DFT results

Crystal; Space group; Method; Result
Cs5AgAs2; R-3m; PET-OMat-S+D3(BJ) (machine-learned potential); "G_VRH 6.29 GPa; E_Hill 16.56 GPa; elastic tensor component C11 26.82 GPa; elastic tensor component C12 14.00 GPa; elastic tensor component C13 4.80 GPa; elastic tensor component C33 34.58 GPa"
Ag5Zn4Al; #123; PET-OMAD-S (machine-learned potential); "G_VRH 20.05 GPa; E_Hill 56.53 GPa; elastic tensor component C11 106.7 GPa; elastic tensor component C12 104.8 GPa; elastic tensor component C13 102.3 GPa; elastic tensor component C33 111.9 GPa"
SrPbZnSb2; #36; PET-MAD-S 1.6 (machine-learned potential); "G_VRH 18.44 GPa; E_Hill 47.15 GPa; ν_H 0.279; aggregate compressional wave velocity V_P 3.026 km/s; v_t (polycrystal) 1.677 km/s; Debye temperature from elastic wave velocities 177.8 K"
In3Al3As2Sb4; #156; DFT (r2SCAN); "G_VRH 28.08 GPa; E_Hill 71.73 GPa; elastic tensor component C11 93.96 GPa; elastic tensor component C12 38.82 GPa; elastic tensor component C13 26.33 GPa; elastic tensor component C33 112.1 GPa"